First-principles data

| formula | symmetry | functional | result |
|---|---|---|---|
| silver(I) tellurite (Ag2TeO3) | #12 | r2SCAN+rVV10 | layer ionisation energy 5.18 eV; layer electron affinity 3.02 eV; layer thickness between outermost nuclei 5.23 Å; layer spacing in the crystal 8.04 Å; shortest contact between layers 3.07 Å |
| BiInTeS2 | P21/m | r2SCAN+rVV10 | layer ionisation energy 5.47 eV; layer electron affinity 4.21 eV; layer thickness between outermost nuclei 6.42 Å; layer spacing in the crystal 6.70 Å; shortest contact between layers 3.29 Å |
| IrBr2Cl | #12 | r2SCAN+rVV10 | layer ionisation energy 6.14 eV; layer electron affinity 3.98 eV; layer thickness between outermost nuclei 2.79 Å; layer strain when freed 0.0 %; layer spacing in the crystal 5.92 Å; shortest contact between layers 3.70 Å |
| WCu2Te4 | #111 | r2SCAN+rVV10 | layer ionisation energy 4.76 eV; layer electron affinity 3.97 eV; layer thickness between outermost nuclei 3.12 Å; layer strain when freed 0.2 %; layer spacing in the crystal 6.03 Å; shortest contact between layers 4.06 Å |